wurtzite GaN [P63mc], Li on Ga's site next to Mn on Ga's site, charge 0, spin 1, about Cs symmetry by PBEsol on HSE06 geometries => total gallium spin population 0.12 electrons, total lithium spin population 0.00 electrons, total manganese spin population 1.75 electrons, total nitrogen spin population 0.12 electrons